DFT results

With r²SCAN, we obtain for La3Ta2N6 (space group I4/mmm) an electron-phonon resistivity at 300 K of 51 μΩ cm.

With PBEsol, we obtain for RhPtBe2 (space group Fm-3m) an electron-phonon resistivity at 300 K of 3 μΩ cm.